DFT results

r²SCAN predicts that BaPbAu2As2 (space group No. 164) has a density of 9.640 g/cm³, a mean distance to the nearest neighbour of 2.842 Å, a lattice constant a of 4.489 Å, a lattice constant c of 8.766 Å and a mean distance from the Pb site to its 12 nearest neighbours of 3.310 Å. r²SCAN predicts that FeMn (space group No. 166) (remark: not the ground state; doubtful) has a density of 9.032 g/cm³, a mean distance to the nearest neighbour of 2.430 Å, a lattice constant a of 2.430 Å, a lattice constant c of 11.94 Å and a shortest distance from Fe to another atom of 2.430 Å. PBEsol gives Cr2Fe2PtNi3 (space group I4mm) a density of 10.74 g/cm³, a mean distance to the nearest neighbour of 2.487 Å, a lattice constant a of 3.520 Å, a lattice constant c of 14.64 Å and a mean distance from the Cr site to its 12 nearest neighbours of 2.516 Å. Measurements on unstrained SrFeO3 (perovskite, Pm-3m) find a density of 5.488 g/cm³ (from unit-cell volume). r²SCAN predicts that cubic strontium ferrate(IV) ((001) plane strained biaxially by +2%) has a density of 5.503 g/cm³, a mean distance to the nearest neighbour of 2.081 Å, a shortest distance from Sr to its first shell of neighbours of 2.719 Å, a longest distance from Sr to its first shell of neighbours of 2.765 Å and a strain normal to the (001) plane of -1.473 %. r²SCAN predicts that ZrTa2Fe3 (space group P4/mmm) has a density of 11.48 g/cm³, a mean distance to the nearest neighbour of 2.651 Å, a lattice constant a of 3.086 Å, a lattice constant c of 9.427 Å and a mean distance from the Zr site to its 8 nearest neighbours of 2.794 Å. r2SCAN+D3(BJ) gives ZrTeBrI (space group R3m) a density of 5.368 g/cm³, a mean distance to the nearest neighbour of 2.966 Å, a lattice constant a of 4.599 Å, a lattice constant c of 21.56 Å and a mean distance from the Br site to its 3 nearest neighbours of 2.660 Å. PBEsol gives LaPd2P (space group Cmmm) a density of 8.383 g/cm³, a mean distance to the nearest neighbour of 2.569 Å, a lattice constant a of 4.069 Å, a lattice constant b of 18.53 Å, a lattice constant c of 4.022 Å and a mean distance from the Pd site to its first shell of neighbours of 2.440 Å. PBEsol predicts that InB3N2P2 (space group No. 6) has a density of 3.353 g/cm³, a mean distance to the nearest neighbour of 1.697 Å, a lattice constant a of 4.989 Å, a lattice constant b of 2.612 Å, a lattice constant c of 9.020 Å and a β of the conventional cell of 91.50 °. r²SCAN gives PdAgZnCd (space group F-43m) a density of 9.995 g/cm³, a mean distance to the nearest neighbour of 2.766 Å, a lattice constant a of 6.387 Å and a mean distance from the Cd site to its 8 nearest neighbours of 2.766 Å. r²SCAN predicts that TiPd3 (space group Pmmn) has a density of 10.24 g/cm³, a mean distance to the nearest neighbour of 2.728 Å, a lattice constant a of 4.434 Å, a lattice constant b of 5.534 Å, a lattice constant c of 4.854 Å and a mean distance from the Pd site to its 12 nearest neighbours of 2.762 Å. r²SCAN gives Ti2RhAl5 (space group C2/m) a density of 4.507 g/cm³, a mean distance to the nearest neighbour of 2.759 Å, a lattice constant a of 9.610 Å, a lattice constant b of 5.624 Å, a lattice constant c of 5.517 Å and a β of the conventional cell of 124.5 °. r²SCAN gives NbZnNO (space group No. 129) a density of 7.125 g/cm³, a mean distance to the nearest neighbour of 2.196 Å, a lattice constant a of 3.156 Å, a lattice constant c of 8.813 Å and a mean distance from the Zn site to its 8 nearest neighbours of 2.508 Å. HSE06 gives gallium tantalate (GaTaO4) (space group No. 1) a density of 8.097 g/cm³, a mean distance to the nearest neighbour of 1.909 Å, a lattice constant a of 6.776 Å, a lattice constant b of 6.802 Å and a lattice constant c of 7.205 Å. PBEsol predicts that La2MnO4 (space group I4/mmm) has a density of 7.123 g/cm³, a mean distance to the nearest neighbour of 2.131 Å, a lattice constant a of 3.779 Å, a lattice constant c of 12.96 Å and a mean distance from the Mn site to its 4 nearest neighbours of 1.889 Å. HSE06 gives Rb4In4As3P (space group No. 1) a density of 4.445 g/cm³, a mean distance to the nearest neighbour of 2.925 Å, a lattice constant a of 6.065 Å, a lattice constant b of 8.653 Å, a lattice constant c of 9.212 Å and a mean distance from the Rb site to its 4 nearest neighbours of 3.461 Å. r²SCAN predicts that BiBr2I (space group No. 194) has a density of 5.937 g/cm³, a mean distance to the nearest neighbour of 3.150 Å, a lattice constant a of 3.800 Å, a lattice constant c of 22.18 Å and a mean distance from the Bi site to its 6 nearest neighbours of 3.066 Å. r2SCAN+rVV10 predicts that CoTeCl (space group P21/m) has a density of 5.707 g/cm³, a mean distance to the nearest neighbour of 2.395 Å, a lattice constant a of 5.867 Å, a lattice constant b of 3.515 Å, a lattice constant c of 6.268 Å and a β of the conventional cell of 91.77 °. In experiments on AuSn (NiAs type, P63/mmc), the density is 11.6 g/cm³. PBEsol predicts that AuSn (space group No. 221) has a density of 12.38 g/cm³, a mean distance to the nearest neighbour of 3.018 Å, a lattice constant a of 3.485 Å and a shortest distance from Au to another atom of 3.018 Å. r²SCAN gives PbHg3STe3 (space group R3m) a density of 7.134 g/cm³, a mean distance to the nearest neighbour of 2.787 Å, a lattice constant a of 4.531 Å, a lattice constant c of 48.06 Å and a mean distance from the Pb site to its 4 nearest neighbours of 3.152 Å. r²SCAN gives CaNi2Pd2In6 (space group No. 38) a density of 8.115 g/cm³, a mean distance to the nearest neighbour of 2.716 Å, a lattice constant a of 4.259 Å, a lattice constant b of 7.630 Å, a lattice constant c of 13.34 Å and a mean distance from the In site to its first shell of neighbours of 2.989 Å. PBEsol gives Zn2Gd (space group No. 227) (remark: not the ground state) a density of 8.601 g/cm³, a mean distance to the nearest neighbour of 2.854 Å, a lattice constant a of 7.634 Å and a mean distance from the Zn site to its 6 nearest neighbours of 2.699 Å. r2SCAN+rVV10 predicts that GeFBr (space group C2/m) has a density of 4.000 g/cm³, a mean distance to the nearest neighbour of 2.131 Å, a lattice constant a of 10.55 Å, a lattice constant b of 3.808 Å, a lattice constant c of 7.313 Å and a β of the conventional cell of 104.1 °. r²SCAN gives Hf3Zr2N5 (space group C2/m) a density of 11.16 g/cm³, a mean distance to the nearest neighbour of 2.242 Å, a lattice constant a of 10.71 Å, a lattice constant b of 3.201 Å, a lattice constant c of 7.867 Å and a β of the conventional cell of 119.6 °. r2SCAN+rVV10 predicts that HgMgSe2 (space group No. 59) has a density of 5.881 g/cm³, a mean distance to the nearest neighbour of 2.626 Å, a lattice constant a of 4.122 Å, a lattice constant b of 4.205 Å, a lattice constant c of 12.47 Å and a mean distance from the Hg site to its 5 nearest neighbours of 2.912 Å. PBEsol gives FePtPd2 (space group No. 156) a density of 13.71 g/cm³, a mean distance to the nearest neighbour of 2.624 Å, a lattice constant a of 2.711 Å, a lattice constant c of 8.824 Å and a mean distance from the Pt site to its 12 nearest neighbours of 2.715 Å. r²SCAN predicts that In3Al3N5Sb (space group No. 156) has a density of 5.546 g/cm³, a mean distance to the nearest neighbour of 2.051 Å, a lattice constant a of 3.248 Å, a lattice constant c of 20.23 Å and a mean distance from the N site to its 4 nearest neighbours of 2.022 Å. r2SCAN+D3(BJ) predicts that Nb2WSe6 (space group C2/m) has a density of 7.144 g/cm³, a mean distance to the nearest neighbour of 2.538 Å, a lattice constant a of 16.30 Å, a lattice constant b of 3.437 Å, a lattice constant c of 7.496 Å and a β of the conventional cell of 111.0 °. r²SCAN gives Ba2TiRuO6 (space group No. 123) (P4/mmm-ordered, unlike-pair fraction 33%) a density of 6.781 g/cm³ and a mean distance to the nearest neighbour of 2.150 Å. r²SCAN gives SrIrPdO6 (space group No. 149) a density of 6.332 g/cm³, a lattice constant a of 5.214 Å and a lattice constant c of 5.370 Å. r²SCAN gives Cd3S2Te (space group No. 71) a density of 6.374 g/cm³, a mean distance to the nearest neighbour of 2.727 Å, a lattice constant a of 3.983 Å, a lattice constant b of 5.729 Å, a lattice constant c of 12.08 Å and a mean distance from the Cd site to its 6 nearest neighbours of 2.847 Å. r²SCAN gives LaCdPSe (space group No. 166) (remark: doubtful: two programs disagree under PBEsol) a density of 5.343 g/cm³, a mean distance to the nearest neighbour of 2.774 Å, a lattice constant a of 4.423 Å, a lattice constant c of 39.76 Å and a mean distance from the Se site to its 4 nearest neighbours of 3.172 Å. r²SCAN predicts that Ag4In3Sn2Sb (space group No. 156) has a density of 7.827 g/cm³, a mean distance to the nearest neighbour of 2.835 Å, a lattice constant a of 4.537 Å and a mean distance from the Ag site to its 8 nearest neighbours of 2.885 Å.